Q: What does ωB97M-V//ωB97X-D3(BJ) give for H loss from SiH₃(NC₄H₈)⁺ to give SiH₂(NC₄H₈)⁺ in the gas phase (ligand: pyrrolidino) (remark: not checked against measurements)?
A: The E_diss at 0 K is 2.10 eV.

Task: estimate the ωB97M-V//ωB97X-D3(BJ) result for the gas-phase dissociation P(vinyl)⁻ (rearranged) → P + C2H3⁻ (remark: not checked against measurements).
Answer: E_diss at 0 K 3.75 eV

Q: What does ωB97M-V//ωB97X-D3(BJ) give for the gas-phase dissociation Zr(NMe2)2(OH)⁻ → Zr(NMe2)2⁻ + OH (remark: not checked against measurements)?
A: The E_diss at 0 K is 5.38 eV.

Q: What does ωB97M-V//ωB97X-D3(BJ) give for the gas-phase dissociation CoCp(C2H4)⁺ → CoCp⁺ + C2H4 (remark: not checked against measurements)?
A: The E_diss at 0 K is 1.71 eV.